Simulation summary

With optB86b-vdW, we obtain for Y2CoNiB2N2 (space group P-4m2) a D(E) averaged from about 0.4 eV below to about 0.4 eV above EF of 0.324 states/eV per atom.

Calculations on W substituting for Si in CsCl-type RuSi (space group Pm-3m) (1 in every 16 substituted) with WC yield a D(E) averaged from about 0.4 eV below to about 0.4 eV above EF of 0.412 states/eV per atom.

Calculations on MnFeNi6 (space group P4/mmm) with DFT-PBEsol yield a D(E) averaged from about 0.4 eV below to about 0.4 eV above EF of 0.912 states/eV per atom, a spin polarization near the Fermi level of -15.05 %, a Voigt–Reuss–Hill shear modulus of 108.4 GPa, a Young's modulus (Voigt–Reuss–Hill average) of 277.9 GPa, an elastic stiffness c11 of 301.3 GPa and an elastic stiffness c12 of 171.6 GPa.

Calculations on Zr4C2N (space group Cmmm) with vdW-DF-C09 yield a D(E) averaged from about 0.4 eV below to about 0.4 eV above EF of 0.337 states/eV per atom.

Calculations on Ag substituting for Zn (next to 1 Al, 8 Au and 5 Zn) in Au5Zn4Al (space group P4/mmm) (1 in every 16 substituted) with DFT-r2SCAN yield a D(E) averaged from about 0.4 eV below to about 0.4 eV above EF of 0.220 states/eV per atom.

Calculations on P substituting for N in TiTaN (space group P3m1) (1 in 9) with DFT-r2SCAN yield a D(E) averaged from about 0.4 eV below to about 0.4 eV above EF of 0.323 states/eV per atom.

Calculations on Ni substituting for Zn (site 1 of 4) in Ir2AgZn9 (space group P4/mmm) (1 in every 36 substituted) with DFT-r2SCAN yield a D(E) averaged from about 0.4 eV below to about 0.4 eV above EF of 0.285 states/eV per atom.

Calculations on a neutral C interstitial in TaW2MoSi8 (space group C2/m) (36-atom simulation cell) with DFT-HSE06 yield a D(E) averaged from about 0.4 eV below to about 0.4 eV above EF of 0.161 states/eV per atom.

With DFT-HSE06, we obtain for Sb substituting for Si (site 1 of 2) in MoSi7C8 (space group I-4m2) (1 in 14) a D(E) averaged from about 0.4 eV below to about 0.4 eV above EF of 0.129 states/eV per atom, a spin polarization near the Fermi level of 13.95 %, a net spin magnetization integrated over the cell of 4.286 μB and a maximum spin magnetic moment on a single atom of 1.175 μB.

Calculations on a neutral La-site vacancy (next to 4 Ag, 8 La and 1 Sr) in SrLa2Ag (space group P4mm) (32-atom simulation cell) with MGGAC yield a D(E) averaged from about 0.4 eV below to about 0.4 eV above EF of 1.142 states/eV per atom.

With r2SCAN+rVV10, we obtain for Hf3ZrN3 (space group R3m) a D(E) averaged from about 0.4 eV below to about 0.4 eV above EF of 0.419 states/eV per atom.

With DFT-r2SCAN, we obtain for a neutral H interstitial in TlMnVBr6 (space group P312) (27-atom simulation cell) a D(E) averaged from about 0.4 eV below to about 0.4 eV above EF of 0.200 states/eV per atom, a spin polarization near the Fermi level of 100 %, a net spin magnetization integrated over the cell of 22 μB and a maximum spin magnetic moment on a single atom of 4.582 μB.

Calculations on Sr substituting for Ba in BaMg5Al2 (space group Immm) (25% Sr substitution) with DFT-HSE06 yield a D(E) averaged from about 0.4 eV below to about 0.4 eV above EF of 0.348 states/eV per atom.

Calculations on a neutral Pt-site vacancy (site 1 of 4) in Pt2Cu3 (space group Pm) (30-atom simulation cell) with BEEF-vdW yield a D(E) averaged from about 0.4 eV below to about 0.4 eV above EF of 0.524 states/eV per atom.

With MS-PBEl, we obtain for LaPtAs (space group P-6m2) a D(E) averaged from about 0.4 eV below to about 0.4 eV above EF of 0.373 states/eV per atom.

Calculations on a neutral Pt-site vacancy (4-fold site) in BaPt2As2 (space group I4/mmm) (30-atom simulation cell) with DFT-HSE06 yield a D(E) averaged from about 0.4 eV below to about 0.4 eV above EF of 0.267 states/eV per atom.